compound & symmetry & case & functional & remark & result \\
\hline
hydrolysis of the Si-Si bond in Si(SiH3)2F-SiH3 (a cluster model of silicon) in aqueous solution & - & extra explicit H2O: 3, medium: pure water, mechanism: associative & r2SCAN-D4/SMD//B3LYP-D4 & this method missed its lab check & Δ‡G at 25 °C (greatest increase from the reactants or any preceding local minimum) 97.1 kJ mol⁻¹; lg(k/s⁻¹) per bond from Eyring theory in pure H2O at 25 °C -4.2 \\
gas-phase dissociative ionization e⁻ + HfCl4(NCMe) → HfCl4⁺ + MeCN + 2 e⁻ & - & NCMe: acetonitrile & PBE0-D3(BJ)//ωB97X-D3(BJ) & not checked against measurements & thermodynamic threshold (T = 0 K) 11.96 eV \\
interstitial F in amorphous InGaZnO4 of low density (5.53 g/cm³) & - & at a site where it rests at charge -1 as a fluoride ion, with F bonded to Zn at 2.13 Å, In at 2.16 Å, In at 2.38 Å, Fermi level at the conduction band minimum, against ½F2 & DD-PBE0 & a learned potential made the glass; not checked against measurements; one site in one model & formation energy of the defect in the -1 charge state -3.72 eV \\
a-InGaZnO (In:Ga:Zn = 3:1:1) & - & O atom (neighbours Zn at 1.96 Å (which has 4 O), Zn at 2.03 Å (4 O), In at 2.22 Å (4 O), In at 2.23 Å (5 O); 2.38 Å from the defect) at interstitial H (charge -1; as H on metal; nearest metals In at 1.9 Å, In at 2.0 Å, In at 2.7 Å, Zn at 2.9 Å and In at 3.2 Å) & HSE06 on r2SCAN geometries & such values missed their lab check; a learned potential made the glass; usually not the lowest form at this charge; includes a lasting rearrangement of the glass & ¹⁷O NMR quadrupolar coupling parameter C_Q -3.01 MHz; asymmetry ηQ of the quadrupole coupling tensor 0.50 \\
the reaction CCHN* → CHC* + N* on Al/Ni-terminated NiAl(110) & - & - & RPBE//rev-vdW-DF2 & not checked against measurements & surface reaction energy ΔE, each adsorbate in its own cell 0.09 eV \\
TaSi2 & P6222 & Ti on Ta's site & LAK + defect scattering theory & not checked against measurements & direction-averaged residual resistivity per atomic percent in the dilute limit 6.07 μΩ cm per at.% \\
fluorinated monoclinic HfO2(001), with 7.6 bridging F per nm² & - & etch step *HfF2 + *O + HF(g) + H2O(g) → *HfF2-F + *O-H + H2O(g) (HF splitting its H-F bond over HfF2 and O, with H2O as the proton's relay), 1.06 nm² supercell & ωB97M-V//r2SCAN+rVV10 & not checked against measurements; the surface is metastable, as it has a lower form & E_ads of both molecules together before reaction (negative if bound) -1.99 eV; energy of the separated products relative to the separated reactants -1.66 eV; reaction energy before product desorption, relative to the separated reactants -2.26 eV; E_des of the gaseous product 0.60 eV \\
amorphous In-Zn oxide (In:Zn = 1:2) & - & hydroxyl's H at interstitial H (charge -1; with two electrons trapped on metals) & r²SCAN & such values missed their lab check, which had only other elements; a learned potential made the glass; most sites may ionize in a larger cell; some sites include a lasting rearrangement of the glass; most sites are probably less stable than at charge +1 & site-averaged ²H NMR quadrupolar coupling magnitude C_Q (8 sites) 0.241 MHz; minimum magnitude of the ²H quadrupolar coupling constant C_Q over 8 sites 0.174 MHz; highest absolute value of C_Q(²H) across 8 sites 0.292 MHz; standard deviation (1σ) of the magnitude of the ²H quadrupolar coupling constant C_Q over 8 sites 0.045 MHz \\
wurtzite BeO & P63mc & interstitial As & DD-RSH-CAM & the guest may have taken a host atom's site; this charge state isn't settled & As–Be nearest-neighbour bond length for charge -3 1.99 Å \\
amorphous oxide of Ga and Zn in the atomic ratio 1:1 & - & O atom (bonded to 3 Ga; 3.58 Å from the defect) at interstitial H (charge +1; as a hydroxyl; nearest metals Ga at 2.4 Å, Ga at 2.4 Å, Ga at 2.9 Å, Ga at 3.1 Å and Ga at 3.7 Å) & HSE06 on r2SCAN geometries & such values missed their lab check; a learned potential made the glass & ¹⁷O NMR quadrupolar coupling parameter C_Q 5.70 MHz \\
gas-phase reaction HfH4 + H2S → HfH3(SH) + H2 & - & - & ωB97M(2)//PBE0-D3(BJ) & not checked against measurements; the reactants first form a complex; the barrier from the reactants' complex may be much higher & apparent enthalpy barrier of the single step at 298 K, relative to infinitely separated reactants -24.9 kJ mol⁻¹ \\
β-Si3N4(0001) with 6.0 NH2/nm² and 6.0 NH/nm² & - & gain peak (mostly the antisymmetric N-H stretch of hydrogen-bonded NH2 bonded to Si) in the infrared difference spectrum (after less before, reacting groups only, field normal to the surface, 20 cm-1 line width) of the step N-H* + HfCp(NMe2)3 → N-Hf(C5H5)(NMe2)2* + HNMe2, 1.5 nm² surface cell & r2SCAN+rVV10 & such values missed their lab check in r2SCAN+rVV10; the product may have lower forms & harmonic frequency ω 3560 cm-1 \\
amorphous oxide of In and Ga in the atomic ratio 2:1 & - & Ga atom (bonded to 4 O; to 5 O without the defect; 2.45 Å from the defect) at interstitial H (charge -1; as H on metal; nearest metals In at 1.9 Å, Ga at 2.4 Å, In at 2.6 Å, Ga at 2.9 Å and In at 3.0 Å) & r²SCAN & such values missed their lab check; a learned potential made the glass; usually not the lowest form at this charge & ⁷¹Ga C_Q -17.9 MHz; asymmetry ηQ of the quadrupole coupling tensor 0.56 \\
polar orthorhombic (Pca21) ZrO2 with Sr on 3.12% of the cation sites and compensating vacancies on 1.56% of the O sites & - & Zr31SrO63 SQS (one configuration), (111) film strained biaxially by 0%, collective polarization reversal with role reversal of polar and spacer layers & HSE06 on r2SCAN+rVV10 geometries & not checked against measurements & activation barrier for ferroelectric switching 42.6 meV per formula unit \\
polar orthorhombic (Pca21) Hf0.5Zr0.5O2 with Ca on 3.12% of the cation sites and compensating vacancies on 1.56% of the O sites & - & (001) film, in-plane biaxial strain -1%, a single quasi-random Zr16Hf15CaO63 configuration, best (lowest) unconstrained path found for reversing P in 32 f.u. & r²SCAN & not checked against measurements & activation barrier for ferroelectric switching 32.4 meV per formula unit \\
Pca2_1 ZrO2:Ge with 6.25% Ge on the cation sublattice and 1.56% uncompensated O vacancies on the O sublattice & - & unstressed, one Zr30Ge2O63 special quasi-random structure, single-domain, long axis labelled 1, positive 3 along the polarization relative to the fluorite parent phase & r2SCAN+rVV10 & not checked against measurements & elastic stiffness C11 330 GPa; elastic stiffness C22 357 GPa; elastic stiffness C33 349 GPa; elastic stiffness C23 117 GPa; elastic stiffness C13 95 GPa; elastic stiffness C12 126 GPa \\
bare Ru(0001) & - & O atom (in Cl2MoO; bonded to Mo, and to Ru of the surface) of the adsorbed product of the step MoO2Cl2 → MoOCl2* + O*, coverage 0.99 per nm² & r2SCAN+rVV10 & the product may have lower forms & d_O-Mo 1.76 Å; O–Ru bond length to the surface 2.10 Å; Δz above the uppermost heavy atom of the adsorbate-free surface 2.1 Å \\
amorphous TiO2 with 4.1 OH per nm² & - & tricarbonyl(trimethylenemethane)ruthenium adsorbed on a full inhibitor layer of butanethiol (bound by BuSH + OH* → C4H9S* + H2O; 2.7 per nm²), 1.46 nm² cell & HSE06-D3(BJ)//r2SCAN+rVV10 & not checked against measurements; one patch of a glass that a learned potential made & non-dissociative adsorption energy (negative if bound) -0.83 eV \\
ruthenium aluminide & Pm-3m, cubic & [111] tensile test under a steady hydrostatic tensile preload of 2 GPa, otherwise free to deform, stress and strain zeroed after preloading & r²SCAN & run without spin, though a magnetic state lies lower at the highest stress; past the first instability in r2SCAN & transverse strain along [1-10] at 15% tensile strain -3.6 %; transverse strain along [1-10] at 17.5% tensile strain -4.2 %; transverse strain along [1-10] at 20% tensile strain -4.8 %; transverse strain along [1-10] at 22.5% tensile strain -5.4 % \\
wurtzite AlN & P63mc & As on N's site & HSE & a further charge may be stable & lowest stable charge state 0.00 e \\
wurtzite AlN with Gd on 16.7% of the cation sites & - & (0001) film at 0% biaxial strain, one quasi-random Al40Gd8N48 cell & GGA-PBEsol & the same calculation in r2SCAN+rVV10 missed its lab check & basal-plane high-frequency permittivity ε∞,11, 3 ∥ c 5.29; electronic contribution-only relative permittivity ε∞,33, 3 ∥ c 5.44 \\
tetragonal (P42/nmc) ZrO2 with Y on 3.12% of the cation sites and Ta on 3.12% of the cation sites & - & stress-free, one quasi-random Zr30YTaO64 cell & r2SCAN+rVV10 & - & effective coordination number of Y 7.7; mean bond distance of Y to its bonded neighbours 2.297 Å; effective coordination number of Zr 6.7; mean bond distance of Zr to its bonded neighbours 2.155 Å; effective coordination number of Ta 4.4; mean bond distance of Ta to its bonded neighbours 1.938 Å \\
reaction Al(CH3CH(CH2)CH3)2(CH3)* → Al(CH3CH(CH2)CH3)2* + CH3* on Al-terminated Al3Ta(110) & - & - & harmonic transition-state theory on r2SCAN+rVV10//rev-vdW-DF2 & the same calculation in rev-vdW-DF2 missed its lab check on barriers; a bond is so stretched that an adsorbate may be little more than its pieces & log10 of the forward rate constant in s⁻¹ at 200 °C 7.9; log10 of the forward rate constant in s⁻¹ at 300 °C 8.8; log10 of the forward rate constant in s⁻¹ at 400 °C 9.4 \\
bare molybdenum(110) & - & reaction Mo(NtBu)2(NMe2)2 → Mo(NtBu)(NMe2)2* + NtBu* (Mo(NtBu)2(NMe2)2 = bis(tert-butylimido)bis(dimethylamido)molybdenum) at a full inhibitor layer of acetic acid (bound by AcOH → C2H3O* + O* + ½ H2; 3.9 per nm²), less one molecule per cell,, A = 1.54 nm², P = 10 Pa & transition-state theory on rev-vdW-DF2//r2SCAN+rVV10 & not checked against measurements; from a constrained structure, not a true saddle; the inhibitors move aside, over an unknown barrier; with estimated vibrations & activation energy for reaction out of the adsorbed state from the Arrhenius equation at 250 °C 1.74 eV; log10 of the forward rate constant from the adsorbed state (s⁻¹) at 250 °C -7.3; log10 of the reverse rate constant in s⁻¹ at 250 °C -4.4; log10 of the reaction probability per surface collision at 250 °C -17.9 \\